Computed values

crystal & symmetry & theory & m$_{spin}$(Ni) [Bohr magnetons] & experimental value \\
\hline
rutile NiF2 & P42/mnm & B3LYP & 1.74 & ordered moment 2 μB (rutile, for Ni) \\